crystal	space group	system	method	result
Y3Rh2Ag	P4/mmm	+0.75% isotropic strain within the (001) plane	WC	avg. in-plane stress (+ = tension) 0.830 GPa
wurtz-stannite Ag2CdSiS4	-	-	LDA	hole effective mass m_h* harmonically averaged over directions 0.877 m_e
Lu3GaN	Pm-3m	on the lattice of Sc3GaN	r2SCAN	resistivity ρ at 300 K 19.5 uOhm cm
ordered Mg0.5Cd0.5S	R-3m	-	HSE06	mean atomic volume 24.4 A^3/atom